DFT results

amorphous HfO2 with 6.7 OH/nm², reaction O-[C3H9Si]* + ZrCp(NMe2)3 → O-Zr(C5H5)(NMe2)2* + [C3H9Si]NMe2 (ZrCp(NMe2)3 = (cyclopentadienyl)tris(dimethylamido)zirconium) at a full inhibitor layer of (dimethylamino)trimethylsilane (bound by SiMe3(NMe2) + H* → SiC3H9* + C2H7N; 2.5 per nm²), lateral cell area: 1.19 nm²; rev-vdW-DF2//r²SCAN+rVV10 (remark: not checked against measurements; a spectator ligand has slipped on or left its metal; one patch of a glass that a learned potential made); E(adsorbed products) − E(separated reactants): 1.02 eV